First-principles data

With r2SCAN+rVV10, we obtain for triclinic RbPaI2Br8 [P-1] an electric field gradient (EFG) Vzz at rubidium nuclei of 1.98 ×10²¹ V/m², an EFG asymmetry parameter η at the Rb site of 0.37, a magnitude of CQ(Rb) of 6.39 MHz, a highest Rb NQR frequency of 3.27 MHz, an electric field gradient (EFG) Vzz at protactinium nuclei of 11.2 ×10²¹ V/m² and an EFG asymmetry parameter η at the Pa site of 0.28.
With r²SCAN, we obtain for tetragonal Ag5Au4Ge [P4/mmm] (remark: metallic, and in good metals electrons carry most of the heat) a K/G of 8.95, a longitudinal sound velocity of 3.17 km s⁻¹, a vt of 0.99 km s⁻¹, an average speed of sound of 1.12 km s⁻¹, a characteristic Debye temperature Θ of 129 K and a glass limit of κ_lat of 0.42 W/m-K.
Calculations on orthorhombic MgAg3Au2 [Cmmm] with r²SCAN yield an electronic density of states at the Fermi level N(EF) of 0.26 per eV per atom.
With r2SCAN+U, we obtain for monoclinic ZnCrAs2O7 [P21/c] a formation energy of -1.60 eV/atom.
Calculations on HfTiMn [Imma] with r²SCAN yield an ε2^inter(0.5 eV) of 83, an ε2^inter(0.75 eV) of 59, an ε2^inter(1 eV) of 39, an ε2^inter(1.25 eV) of 26, an ε2^inter(1.5 eV) of 23 and an ε2^inter(2 eV) of 26.
With r2SCAN+U, we obtain for tetragonal CaV4O9 [P4/n] a bulk modulus B of 65 GPa.
Calculations on monoclinic CuZn2SeO6 [C2/c] with r²SCAN yield a splitting between the top valence band and the next same-spin band of 0.01 eV.
Calculations on monoclinic VO(PO4) [C2/c] with r²SCAN yield a mean Bader basin volume V_Bader of V of 6.1 Å³, a mean Bader basin volume V_Bader of P of 2.7 Å³ and a mean Bader basin volume V_Bader of O of 13.9 Å³.